near-interface Ga dangling bond (N3 backbonds) + NH2, SiO2 on polar GaN, 0.6 Å into the GaN from interface 1, the Ga face, (0001), of GaN against SiO2 | HSE06 (remark: one site in one model; the site was built around H, so may be tight; a lower structure may be missing; the passivant also bonds to other atoms; its depth differs with its charge; not checked against measurements) | ΔE_pass vs. N2 and H2 molecules, Fermi level at the GaN midgap (exothermic < 0) -0.92 eV | passivation reaction energy (negative if exothermic) from NH3, releasing 1/2 H2, Fermi level at mid-gap of GaN 0.19 eV